Calculated properties

cubic PtCs2F6 (Fm-3m) / DFT-PBEsol / heat of formation -2.20 eV/atom
orthorhombic Sn2CdPb3Te6 (Cmmm) / DFT-r2SCAN (remark: doubtful: it includes the strain energy of another functional's geometry) / heat of formation -0.40 eV/atom
delafossite PdCoO2 (R-3m) / DFT-PBE (remark: doubtful: it includes the strain energy of another functional's geometry) / heat of formation -0.83 eV/atom
tetragonal Sn2CaSrO6 (I-42m) / DFT-PBEsol / heat of formation -2.33 eV/atom
pyrochlore Zr2Nd2O7 / DFT-PBEsol / heat of formation -3.54 eV/atom [measured: formation enthalpy -4122 kJ/mol (298 K)]
tetragonal BiOCl (P4/nmm), sheet, 1 layer / PBE+D3(BJ) / heat of formation -1.32 eV/atom
clinopyroxene MgGeO3 / PBE+D3(BJ) (remark: doubtful: it includes the strain energy of another functional's geometry) / heat of formation -2.12 eV/atom [measured: MgGeO3 (phase not stated): formation enthalpy -1208.3 kJ/mol (298 K)]
Sn3Ge5 (P-43m) / DFT-PBE / heat of formation 0.04 eV/atom
monoclinic SnPb4TeS4 (Cm) / MACE-MPA-0 (machine-learned potential) / heat of formation -0.48 eV/atom
CsAgO (I4/mmm) / DFT (LDA) / heat of formation -0.89 eV/atom
rhombohedral SnInAu (R-3m) / DFT-PBEsol / heat of formation -0.21 eV/atom
tetragonal ZnMgO2 (P4/mmm) / DFT (LDA) (remark: doubtful: it includes the strain energy of another functional's geometry) / heat of formation -2.33 eV/atom
Ca2Pd2Ge (Fdd2) / DFT-PBEsol / heat of formation -0.78 eV/atom
Sn2HfTeS4Se, sheet / PET-OMat-S (machine-learned potential) / heat of formation -0.66 eV/atom
monoclinic Al2Zn2MgSi3N8 (Pm) / DFT-r2SCAN (remark: doubtful: it includes the strain energy of another functional's geometry) / heat of formation -1.14 eV/atom
monoclinic MoW3Se6Te2 (Pm) / r²SCAN+D3(BJ) / heat of formation -0.51 eV/atom
orthorhombic Sn4Cu (Ccce) / rev-vdW-DF2 (remark: doubtful: it includes the strain energy of another functional's geometry) / heat of formation -0.01 eV/atom
monoclinic Ti3ZrHf2N6 (P2/m) / MACE-MPA-0 (machine-learned potential) / heat of formation -1.75 eV/atom
rhombohedral SnGe3Si4C8 (R3m) / DFT-PBEsol / heat of formation 0.16 eV/atom
rhombohedral SnGeSeTe (R3m) / PET-OMAD-S (machine-learned potential) / heat of formation -0.26 eV/atom
monoclinic Tl3NSeS2 (Cm) / PET-MAD-S 1.6 (machine-learned potential) (remark: doubtful: it relaxed to a cell whose proportions differ from the given one's by over 8%) / heat of formation 0.02 eV/atom
Ga2Al3P2As3 (Cm) / MACE-MPA-0 (machine-learned potential) / heat of formation -0.48 eV/atom
orthorhombic ZrSe2 (Pca21) / DFT-PBEsol / heat of formation -1.24 eV/atom
orthorhombic ZnB2CSi (Pmn21) / AM05 (remark: doubtful: it includes the strain energy of another functional's geometry) / heat of formation 0.42 eV/atom
monoclinic Zr3HfSi2N8 (Pm) / DFT-PBEsol (remark: doubtful: it includes the strain energy of another functional's geometry) / heat of formation -1.48 eV/atom
monoclinic Al3GaN4 (Cm) / PET-OMAD-S (machine-learned potential) / heat of formation -1.27 eV/atom
monoclinic Mo3WSeTe7 (Pm), sheet, thickness 1 layer / PBE+D3(BJ) / heat of formation -0.18 eV/atom
trigonal InScN2 (P3m1) / optB88-vdW (remark: doubtful: it includes the strain energy of another functional's geometry) / heat of formation -0.95 eV/atom
cubic VLi3S4 (P-43m) / BLYP / heat of formation -1.29 eV/atom
HfZrTiN3 (Imm2) / PET-OMat-S (machine-learned potential) / heat of formation -1.78 eV/atom
triclinic SiGe3N4O2 (P1) / SevenNet-0+D3(BJ) (machine-learned potential) / heat of formation -0.92 eV/atom
monoclinic CuAu3Pd2SbSi3 (Pm) / PET-OMat-S (machine-learned potential) / heat of formation -0.08 eV/atom